With r²SCAN+rVV10 with HSE06 band edges, we obtain for F-43m TbNiSb(110) deposited on F-43m YPtSb(110) (remark: 4f levels left out) a valence offset (film less substrate) of -0.60 eV and a conduction offset (film less substrate) of -0.80 eV.

With r²SCAN with HSE06 band edges, we obtain for Cu on top of ZnO(000-1) (remark: this method failed its lab check) an electron barrier of 0.39 eV and a hole barrier of 2.11 eV. When Cu on ZnO is measured, the Schottky barrier for electrons is 0.45 eV (300 K, n-type, highest reported value).

With r²SCAN, we obtain for Hf₂Ga₃ on top of Si(111) an interface energy of 0.82 J/m².

Calculations on largely disordered CdPt/a-ZrO₂, interfacial oxygen 4.5 nm⁻² with r²SCAN (remark: a learned potential made the glass; this method failed its lab check) yield an effective work function of 5.231 eV.